DFT results

r2SCAN ΔSCF on r2SCAN+rVV10 geometries predicts that a surface Ga atom (bonded to H and 3 O; 0.2 Å above the adsorbate-free surface's top heavy atom) beside reacted SiH3(NiPr2) (split into C6H16NSi (on Ga and O) and H (on Ga)) on bare β-Ga2O3(010) (coverage 0.73 per nm²) (remark: its lab check passed, but had no case like this; the surface is metastable, as it has a lower form; its calibration, in a metal, may not carry over; other products may be lower) has a core-level Ga 2p3/2 binding energy (from the vacuum level of the adsorbate-free surface, calibrated to one measured line) of 1122.93 eV.

PBEsol ΔSCF on r2SCAN+rVV10 geometries gives a surface Ga atom (bonded to 3 N, and to Cl of the adsorbate; level with the adsorbate-free surface's top heavy atom) beside intact adsorbed AlMe2Cl on GaN(101̄0) (clean surface) (areal coverage of 1.01 per square nanometer) (remark: its lab check passed, but had no case like this; its calibration, in a metal, may not carry over; at best metastable, as a reacted form is lower) a core-level Ga 2p3/2 binding energy (from the vacuum level of the adsorbate-free surface, calibrated to one measured line) of 1122.26 eV.

HSE06 ΔSCF on r2SCAN+rVV10 geometries predicts that a surface Ga atom (bonded to 4 O, and to N of the adsorbate; 1.0 Å below the adsorbate-free surface's top heavy atom; one of 2 alike) beside intact adsorbed In(NMe2)3 on amorphous InGaZnO₄ with 6.9 OH groups/nm² (areal coverage of 0.86 per square nanometer) (remark: its lab check passed, but had no case like this; one small patch, and a learned potential made the glass; the surface is metastable, as it has a lower form; its calibration, in a metal, may not carry over) has a core-level Ga 2p3/2 binding energy (from the vacuum level of the adsorbate-free surface, calibrated to one measured line) of 1122.11 eV.